Computed values

Q: What does optB88-vdW give for Zn substituting for Ga (ZnGa) (5-fold site) in orthorhombic Ga2PtIrLa (Cmme, no. 67) (1 out of 12)?
A: The density of states within about 0.4 eV of the Fermi level is 0.494 states/eV per atom.

Task: estimate the vdW-DF2 result for Cd substituting for Zn (CdZn) in trigonal Zn2LaBaSi2 (P-3m1, no. 164) (1 out of 8).
Answer: density of states within about 0.4 eV of the Fermi level 0.526 states/eV per atom

Task: estimate the DFT (PBEsol) result for neutral Mo on the Ni site (MoNi) in tetragonal NiRu2Mo (P4/mmm, no. 123) (calculated in a cell of 32 atoms).
Answer: density of states within about 0.4 eV of the Fermi level 0.825 states/eV per atom

Q: What does MS-PBEl give for MgPd4As2 (P1)?
A: The density of states within about 0.4 eV of the Fermi level is 0.390 states/eV per atom.

Q: What does DFT-LDA give for WMoS2Te2 (P21/m)?
A: The density of states within about 0.4 eV of the Fermi level is 0.332 states/eV per atom.

Task: estimate the r2SCAN meta-GGA result for Ga substituting for Sb in SrAgCu2Sb2 (P-3m1) (1 in 8).
Answer: density of states within about 0.4 eV of the Fermi level 0.361 states/eV per atom

Task: estimate the DFT (PBEsol) result for Sn substituting for Ti (site 1 of 2) in Ti4BiN2S (P-6m2) (1 in 16).
Answer: density of states within about 0.4 eV of the Fermi level 0.549 states/eV per atom

Q: What does r2SCAN+SOC give for Al substituting for Ge (AlGe) in tetragonal Rh5Mg2B2Ge (P4/mbm, no. 127) (1 out of 4)?
A: The density of states within about 0.4 eV of the Fermi level is 0.221 states/eV per atom.